Calculated properties

Task: estimate the PBE result for monoclinic O₈RuTiW₂ [P2/m].
Answer: volume 11.1 Å3/atom

Q: What does PBEsol give for monoclinic CdO₆Sr₂Te [C2/m] (remark: doubtful)?
A: The directionally averaged hole effective mass (harmonic mean) is 1.450 m_e.

Q: What does LDA give for Pb2SSe [Pmm2]?
A: The volume is 25.8 Å3/atom.

Task: estimate the PBEsol result for rhombohedral ClPbSbSn [R3m] (biaxial ε∥ = -1%, (0001) plane).
Answer: lattice constant a 4.415 angstrom, c 20.98 angstrom, calculated density 6.794 g/cm^3, mean nearest-neighbour distance 3.040 angstrom, min. Cl–1NN distance 3.083 angstrom and longest Cl–neighbour distance in the first coordination sphere 3.173 angstrom

Task: estimate the r2SCAN+D3(BJ) result for rhombohedral Cd₂O₆SiSn [R3].
Answer: heat of formation -1.94 eV atom⁻¹

Q: What does PBE give for cubic BiO₆Pb₂Ta [Fm3̄m]?
A: The directionally averaged hole effective mass (harmonic mean) is 0.337 m_e.

Task: estimate the SevenNet-l3i5 (machine-learned potential) result for rhombohedral HfMnO₃ [R3c].
Answer: K0 169 GPa

Q: What does PBEsol give for matlockite-type bismuth(III) oxychloride?
A: The calculated density is 7.819 g/cm^3, the mean nearest-neighbour distance is 2.558 angstrom, the lattice constant a is 3.880 angstrom, the c is 7.346 angstrom and the mean distance between the bismuth site and the 4 closest atoms is 2.315 angstrom.
In the lab, it shows a density of 7.72 g/cm³ (288 K) and a = 3.883, c = 7.347 Å (tetragonal).

Q: What does MACE-MPA-0 (machine-learned potential) give for In2NP [P-4m2]?
A: The C44 is 33.61 GPa.

Task: estimate the r2SCAN result for trigonal AuCuSn₂ [P3m1].
Answer: heat of formation -0.08 eV atom⁻¹

Q: What does PBEsol give for Zr2FePt3 [R-3m] (remark: doubtful)?
A: The heat of formation is -0.69 eV atom⁻¹.

Task: estimate the GFN1-xTB (tight binding) result for SiSn [P63mc] (-1% uniaxial strain along [1-100]).
Answer: min. optical phonon freq. at Γ (imag. as negative) 24.61 cm⁻¹